{"compound": "Si(100)-(2×1), with one OH and one H on each dimer, and every OH on the same side of the row", "system": "etch step (*Si)2(*SiH)Si(OH) + HF(g) → (*Si)(*SiH)SiF(OH) + *SiH (HF breaking the Si-Si back bond), 1.18 nm² cell", "method": "HSE06-D3(BJ)//r2SCAN+rVV10", "remark": "not checked against measurements", "pre-reaction adsorption energy, negative for a bound state [eV]": -0.68, "product energy with respect to the separated reactants [eV]": -0.67, "best-site reaction energy, ΔE_r, with the separated reactants as the zero of energy [eV]": -0.75}